Al4RuMg (Pmma) was studied in r2SCAN, where its L* (CIELAB colour) equals 81, its color coordinate a* equals -1, its yellowness (b*) equals 1 and its CIELAB chroma C* equals 1. Within r²SCAN+rVV10, ThCu2Sr2Se5 (C2/m) is found to have a magnitude of the Cu quadrupole coupling constant of 5.81 MHz, a maximum copper nuclear quadrupole resonance (NQR) frequency of 2.90 MHz, an EFG V_zz (Th) of -13.8 ×10²¹ V/m², a η_Q(Th) of 0.85, a magnitude of the Th quadrupole coupling constant of 1036 MHz and a maximum thorium nuclear quadrupole resonance (NQR) frequency of 281 MHz. Within r²SCAN+rVV10, NbTa2Se6 (C2/m) is found to have a mean Bader basin volume V_Bader of Ta of 13.3 Å³, a mean Bader basin volume V_Bader of Nb of 13.8 Å³ and a mean Bader basin volume V_Bader of Se of 27.3 Å³. ScBeB4 (Pbam) was studied in r2SCAN, where its average interband contribution to Im(ε) in the 800–2500 nm range equals 25. W2CrCsO8 (P-3m1) was studied in HSE06, where its largest sphere-integrated Cr moment magnitude equals 2.42 Bohr magnetons. Y8NiPd2 (C2/m) was studied in r2SCAN, where its shear elastic modulus equals 22.2 GPa, its tensile modulus equals 58.7 GPa, its transverse contraction ratio equals 0.32, its density equals 5.68 g/cm^3, its K equals 55.1 GPa and its elastic anisotropy index Aᵁ equals 0.64. Within r2SCAN, SrSO4 (P21/c) is found to have a first-order pressure coefficient of the electronic gap of 97.6 meV/GPa, a calculated hydrostatic deformation potential of the gap (dE_g/dlnV) of -6.36 eV, a calculated derivative of the smallest direct gap with respect to ln V of -6.41 eV and a K of 65.2 GPa. Experiment gives SrSO4 (celestite, Pnma) a bulk modulus of 82.5 GPa. MnNiPtAl (F-43m) was studied in r2SCAN, where its magnitude of the Mn spin magnetic moment with spin-orbit coupling equals 3.84 Bohr magnetons, its magnitude of the Ni spin magnetic moment with spin-orbit coupling equals 0.58 Bohr magnetons, its magnitude of the Pt spin magnetic moment with spin-orbit coupling equals 0.26 Bohr magnetons and its total spin moment M_spin with spin–orbit coupling (SOC) equals 4.68 μB per formula unit.